When K2Sn3S6 [C2/m, monoclinic] is calculated with r2SCAN+rVV10 with independent particles and HSE06's gap, the ion-clamped dielectric constant within the independent-particle approximation (IPA) is 7.14, the spread of the absorption onset energy E_onset between polarisations is 0.11 eV and the theoretical maximum solar cell efficiency for a film 500 nm thick is 20.4 %. When K2LiInP2 [Ibam, orthorhombic] is calculated with r2SCAN+rVV10 with independent particles and r2SCAN+rVV10's gap, the ion-clamped dielectric constant within the independent-particle approximation (IPA) is 6.93 and the spread of the absorption onset energy E_onset between polarisations is 0.35 eV.